With transition-state theory on r2SCAN+rVV10, we obtain for the reaction [C2F3O2]* + Ru(tmm)(CO)3 → [C2F3O2]Ru(tmm)(CO)2* + CO (Ru(tmm)(CO)3 = tricarbonyl(trimethylenemethane)ruthenium) at a full inhibitor layer of CF3COOH (bound by CF3COOH + OH* → C2O2F3* + H2O; 3.4 per nm²) on amorphous SiO₂ film surface with an areal OH density of 4.1/nm² (A = 1.45 nm², P = 10 Pa) (remark: not checked against measurements; an unconfirmed saddle; one patch of a glass that a learned potential made; the slab has a lower form; with estimated vibrations) a log10 of the net rate per site in s⁻¹ at 150 °C, ignoring competing reactions of -18.3, a log10 of the net rate per site in s⁻¹ at 250 °C, ignoring competing reactions of -15.1 and a log10 of the net rate per site in s⁻¹ at 350 °C, ignoring competing reactions of -12.9.
With DLPNO-CCSD(T)/CBS//B3LYP-D4 plus ωB97M-V/SMD solvation, we obtain for the aqueous cleavage of the Si-C bond of Si(OH)3-CH2Cl (a cluster model of a low-k film, as made or after a plasma) by HF (explicit solvation by 3 further H2O, 1 mol dm⁻³ etchant, by an associative mechanism) (remark: this method missed its lab check; the change with temperature is unreliable) a log10(k_Eyring/s⁻¹) per bond at 80 °C with 1 mol/L etchant of -11.2.
Calculations on the gas-phase dissociative electron attachment e⁻ + Ta(NtBu)(NEt2)3 → Ta(NtBu)(NEt2)2 + NEt2⁻ with ωB97M-V//ωB97X-D3(BJ) (remark: not checked against measurements) yield a thermochemical threshold at 0 K of 3.32 eV.
With RPBE//r2SCAN+rVV10, we obtain for the reaction HF(g) → HF(surface, split or whole) on amorphous HfO₂ with 6.7 OH/nm² after adsorption of 0.8 HF/nm² (surface area of 1.20 nm² per cell) (remark: not checked against measurements; a rebuilt layer, which a real surface needn't reach; one patch of a glass that a learned potential made) an average reaction energy from zero to this coverage of -1.16 eV.
With scalar-relativistic r2SCAN, we obtain for a single gas-phase pair of neutral Se and Kr atoms (for the lowest-energy unrestricted determinant found) a number of spin-up minus spin-down electrons with the atoms 0.3 Å apart of 2, a number of spin-up minus spin-down electrons with the atoms 0.35 Å apart of 2, a number of spin-up minus spin-down electrons with the atoms 0.4 Å apart of 2, a number of spin-up minus spin-down electrons with the atoms 0.45 Å apart of 2, a number of spin-up minus spin-down electrons with the atoms 0.5 Å apart of 2 and a number of spin-up minus spin-down electrons with the atoms 0.6 Å apart of 4.
With HSE06, we obtain for m-phase ZrO₂ (P21/c) containing scandium at 3.12% and vanadium at 3.12% of all cations (zero stress, one Zr₃₀ScVO₆₄ special quasirandom structure (SQS)) (remark: not checked against measurements) a theoretical band gap E_g (counting any defect levels) of 3.5 eV.
Calculations on the reaction 3 Ir(acac)3(g) + 5 SiH3CH3(g) → Ir3Si5(s) + 9 CH3CHCH2(g) + 9 CH2CO(g) + 1/4 C2H4(g) + 9/2 CO2(g) + 10 H2(g) (acac: acetylacetonate) with optB88-vdW//rev-vdW-DF2 (remark: this method missed its lab check, putting depositions too far uphill) yield a reaction energy (electronic) of 11.81 eV, a Gibbs free energy of reaction at 200 °C and 1 bar partial pressure of each gas of -8.60 eV, a Gibbs free energy of reaction at 300 °C and 1 bar partial pressure of each gas of -12.35 eV and a Gibbs free energy of reaction at 400 °C and 1 bar partial pressure of each gas of -16.09 eV.
With HSE06 + Boltzmann transport with a constant mean free path, we obtain for LaIrSi₃ (I4mm, #107) (r²SCAN geometry) (remark: the same calculation in r2SCAN missed its lab check) an ordinary Hall effect (OHE) coefficient in a weak a-axis magnetic field at 295 K (negative for electrons) of 0.477 ×10⁻¹⁰ m³/C, an ordinary Hall resistivity per unit field ρ_H/B at 295 K for weak B along c (negative for electron-like conduction) of 3.07 ×10⁻¹⁰ m³/C and a direction-averaged ordinary low-field Hall coefficient R_H at 295 K (negative for electrons) of 1.34 ×10⁻¹⁰ m³/C.
Calculations on SiH₄ on the clean C(100) (2×1) surface, dimers symmetric (non-dissociative adsorption, θ = 0.99 nm⁻²) with rev-vdW-DF2//r2SCAN+rVV10 (remark: the same calculation in r2SCAN+rVV10 missed its lab check; at best metastable, as a reacted form is lower in r2SCAN+rVV10) yield a binding energy to the surface (negative if bound) of -0.24 eV.
With DD-RSH-CAM, we obtain for As on Mo's site in 2H-MoS2 (P63/mmc) a d_min(As–S), q = 0 of 2.39 Å, an As off-site displacement, q = 0 of 0.06 Å, a d_min(As–S), q = -1 of 2.37 Å and an As off-site displacement, q = -1 of 0.25 Å.
With r2SCAN, we obtain for Cl substituting for Si at the (111) twin boundary in MnP-type NiSi (2.63 solute atoms per nm²) a shortest chlorine-nickel distance of 2.25 Å and a segregation-induced normal expansion of the grain boundary, relative to the undecorated boundary of 0.19 Å.
Calculations on Pt migration by the vacancy mechanism in TaSi2 (P6222) (on Ta's site, paired with a vacancy of Ta) with r2SCAN (remark: this method missed its lab check; an upper bound) yield an E_a for diffusion at constant c_v of 5.43 eV.